Computed values

With DFT-HSE06, we obtain for Pd2CaP4 (I4/mmm) (at the lattice parameters of BaPd2P4) (remark: without LO-TO splitting) an ω_max(Γ) of 511 cm^-1.
Calculations on Nb4Hf (R-3m) (at the lattice parameters of TiNb4) with HSE12 yield a density of states N(E) averaged over approximately E_F ± 0.2 eV of 0.942 states/eV per atom.
Calculations on Al9CuTi2 (P-3m1) with HSE12s yield a volume of 15.5 Å³ per atom.
Calculations on B1 burnt lime with HSE06+BSE yield a lowest direct exciton binding energy of 0.479 eV, a lowest dipole-allowed exciton energy of 5.208 eV and a n at 589 nm including e–h interaction of 2.018. In the lab, CaO (Fm-3m) shows a refractive index of 1.84 (lime, average index).
Calculations on Bi3S3O2 (I4/mmm) with MACE-MPA-0+D3(BJ) (machine-learned potential) (remark: without LO-TO splitting) yield an ω_max(Γ) of 569 cm^-1.
Calculations on SnZn2AuLa (Imm2) with PBEsol+SOC yield a density of states N(E) averaged over approximately E_F ± 0.2 eV of 0.368 states/eV per atom.
With DFT-HSE06, we obtain for CaMg2BN3 (P63/mmc) (under biaxial strain of -0.5% in the (0001) plane) a calculated VBM–CBM gap of 0.86 eV.
With optB88-vdW, we obtain for D022 VPt3 (I4/mmm) a density of states N(E) averaged over approximately E_F ± 0.2 eV of 0.934 states/eV per atom, a mean Fermi speed of 3.096 10⁵ m/s, a spin polarization near the Fermi level of 30.34 % and a maximum site-projected spin moment of 0.658 μB. In the lab, VPt3 (phase not stated) shows an ordered moment of 1 μB (for V, 1.7 K, atomically ordered).
Calculations on Al3BN3P (P3m1) with DFT-r2SCAN yield a volume of 10.9 Å³ per atom.
With GAM, we obtain for SnPb3SeTe3 (P4/mmm) a volume of 36.6 Å³ per atom.
With DFT-PBEsol, we obtain for Sn2C3 (I-4m2) a volume of 13.7 Å³ per atom.
Calculations on elpasolite cesium lithium yttrium bromide with DFT-PBEsol yield a volume of 32.6 Å³ per atom.
Calculations on V5Si (Cmmm) with PET-OMat-S (machine-learned potential) (remark: without LO-TO splitting) yield an ω_max(Γ) of 380 cm^-1.
With DFT-PBEsol, we obtain for HfSnO4 (Cmmm) (at 3 GPa) (remark: without LO-TO splitting) an ω_max(Γ) of 779 cm^-1.
With MACE-MPA-0 (machine-learned potential), we obtain for VTiGe (Ima2) (remark: without LO-TO splitting) an ω_max(Γ) of 294 cm^-1.
With rVV10, we obtain for SnPtSeS2 (C2/m) (under biaxial strain of -2.25% in the (010) plane) a strain energy of 4.249 meV/atom and a mean in-plane stress (negative in compression) of -1.269 GPa.
With LDA (VWN), we obtain for Zr3SSeTe4 (P3m1) a density of states N(E) averaged over approximately E_F ± 0.2 eV of 0.253 states/eV per atom.
Calculations on TaTi2S5Se (P3m1) with rVV10 yield a softest optical mode frequency at q = 0 (negative if unstable) of 26.00 cm^-1.
Calculations on ZnHg2CdTeS3 (Amm2) with DFT-PBEsol yield a polycrystalline shear wave velocity of 1.659 km s⁻¹ and an elastic Debye temperature θ_D of 188.5 K.
With DFT-HSE06, we obtain for Al4InSbAs4 (Imm2) (under biaxial strain of +0.5% in the (001) plane) a calculated direct gap E_g,dir of 1.642 eV.
With DFT-r2SCAN, we obtain for GaAg2Ca3 (P4/mmm) (remark: without LO-TO splitting) an ω_max(Γ) of 175 cm^-1.
Calculations on MgGeS2 (R-3m) with DFT-PBEsol (remark: doubtful) yield an average high-frequency dielectric constant of 10.64 and a static refractive index n(0) averaged over directions of 3.262.
Calculations on diphosphorus trisulfide (P21/c) with HSE06+D3(BJ) yield a calculated VBM–CBM gap of 3.21 eV.
Calculations on Al3Co4W (I4/mmm) with DFT-PBEsol yield a calculated VBM–CBM gap of 0.00 eV.